spinel Sn₃N₄ / HSE06 with spin-orbit coupling where it matters, at 300 K / hole density-of-states effective mass (HSE06): 17.28 m_0
Ac₆NpO₁₂ (R3̄, rhombohedral) / r²SCAN (remark: the magnetic order is undecided) / magnetic moment per atom: 0.1 μB per atom
bcc V, NSP calculation / r²SCAN / shear modulus of elasticity: 29.3 GPa / Young modulus: 83.6 GPa [measured: V (A2, Im-3m): shear modulus 46.7 GPa; V (bcc, Im-3m): Young's modulus 131 GPa (298 K)]
YbAu3 (Pmmn), (100) surface / r2SCAN+rVV10 / surface energy σ: 1.2 J/m^2
Y₂NiInGe₅ (Amm2, orthorhombic) / r²SCAN / bulk modulus B_0: 84 GPa
W7Sb(P2O7)8 (P-1) / r2SCAN+U / crystallographic density D_x: 4.42 g/cm³ / E_compound − E_competing phases: 15 meV atom⁻¹
trechmannite (AgAsS₂) / a fit to the RPA's screening (on r2SCAN's bands) / range-separation parameter μ: 1.27 Å⁻¹
Hf3Nb2B6 (Cmmm), (131) surface / r²SCAN / surface energy σ: 3.0 J/m^2